formula; symmetry; case; theory; remark; result
rhombohedral Ba2AgAs; R-3m, rhombohedral; -; DFT (PBEsol); doubtful; "relative permittivity εr (electronic contribution, averaged over directions) 11.76; average κL at 300 K 0.952 W m-1 K-1; phonon thermal conductivity perpendicular to the c-axis at 300 K 1.024 W m-1 K-1; κph ∥ c at 300 K 0.807 W m-1 K-1; average lattice thermal conductivity of the isotopically pure crystal at 300 K 0.953 W m-1 K-1; orientationally averaged refractive index in the long-wavelength limit 3.429"
rhombohedral K3Na3Sb2AsH3; R3, rhombohedral; -; DFT (PBEsol); doubtful; "relative permittivity εr (electronic contribution, averaged over directions) 6.043; orientationally averaged refractive index in the long-wavelength limit 2.458"
trigonal BaRhO6I; P312, trigonal; -; DFT-LDA; -; "relative permittivity εr (electronic contribution, averaged over directions) 5.076; orientationally averaged refractive index in the long-wavelength limit 2.253; optical anisotropy Δn (ne − no) -0.575"
cubic Rb3TeF; Pm-3m, cubic; -; r²SCAN+D3(BJ)-ATM; -; "relative permittivity εr (electronic contribution, averaged over directions) 3.439; orientationally averaged refractive index in the long-wavelength limit 1.854; optical anisotropy Δn (ne − no) 0.000"
BeHgZnS3; Imm2; -; DFT (PBEsol); doubtful; "relative permittivity εr (electronic contribution, averaged over directions) 7.060; orientationally averaged refractive index in the long-wavelength limit 2.657"
rhombohedral Na4ZnP2; R-3m, rhombohedral; -; DFT (PBEsol); doubtful; "relative permittivity εr (electronic contribution, averaged over directions) 5.736; orientationally averaged refractive index in the long-wavelength limit 2.395"
monoclinic LaYTl2TeS3; Pm, monoclinic; -; r2SCAN meta-GGA; -; "relative permittivity εr (electronic contribution, averaged over directions) 6.906; orientationally averaged refractive index in the long-wavelength limit 2.628"
PbSnO3; R-3; at 9 GPa; DFT-LDA; -; "relative permittivity εr (electronic contribution, averaged over directions) 5.296; orientationally averaged refractive index in the long-wavelength limit 2.301; optical anisotropy Δn (ne − no) -0.004"
cubic BaLa2S4; Fd-3m, cubic; -; r2SCAN meta-GGA; -; "relative permittivity εr (electronic contribution, averaged over directions) 4.471; orientationally averaged refractive index in the long-wavelength limit 2.114; optical anisotropy Δn (ne − no) 0.000"
orthorhombic In2Al3As3P2; Imm2, orthorhombic; -; DFT (PBEsol); doubtful; "relative permittivity εr (electronic contribution, averaged over directions) 10.38; orientationally averaged refractive index in the long-wavelength limit 3.221"
orthorhombic Al3GaP2As2; Amm2, orthorhombic; +1.6% uniaxial strain along [100]; DFT (PBEsol); doubtful; "relative permittivity εr (electronic contribution, averaged over directions) 9.679; orientationally averaged refractive index in the long-wavelength limit 3.111"
orthorhombic MgPb2SSe2; Cmc21, orthorhombic; -; DFT (PBEsol); doubtful; "relative permittivity εr (electronic contribution, averaged over directions) 13.77; orientationally averaged refractive index in the long-wavelength limit 3.710"